| crystal | system | functional | remark | d_min(Ru–Si), adsorbate Ru to surface Si [angstrom] | d_min(Cl–Si), adsorbate Cl to surface Si [angstrom] | maximum Ru-C bond length within the adsorbate [angstrom] | maximum C-O bond length within the adsorbate [angstrom] | maximum Ru-Cl bond length within the adsorbate [angstrom] |
|---|---|---|---|---|---|---|---|---|
| RuCl2(CO)3* on CsCl-structured RuSi(110), Ru/Si-terminated, precovered with 14.4 Si nm⁻² | 0.97 nm² cell | rev-vdW-DF2 | the surface itself rearranges | 2.49 | 2.55 | 1.99 | 1.15 | 2.47 |